DFT results

[r2SCAN meta-GGA] Hf₃GeSi₅ (space group F222): volume per atom = 16.2 A^3/atom
[r2SCAN meta-GGA] Al18AsN17 (space group Pmc21): volume per atom = 10.9 A^3/atom
[r2SCAN meta-GGA] W₈Co₈Si₇ (space group Pm), NM calculation: volume per atom = 12.5 A^3/atom
[r2SCAN meta-GGA] Lu7Pt16Cu8Be (space group I4/mmm): volume per atom = 15.6 A^3/atom